Simulation summary

CH3CHOH adsorbed on Ir(111) precovered with 1.9 (EtCp) per nm² (1.61 nm² cell) was studied in RPBE//rev-vdW-DF2 (remark: the same calculation in rev-vdW-DF2 missed its lab check on clean surfaces), where its formation energy w.r.t. CH4(g) + H2O(g) + H2(g) equals 2.34 eV.
Within rev-vdW-DF2, AlH(hexafluoroacetylacetonato) on the (111) surface of copper (hfac: hexafluoroacetylacetonate) (remark: this method missed its lab check) is found to have a formation energy E_f with respect to solid aluminum and gaseous H2O, CH4, HF and H2 of 7.32 eV.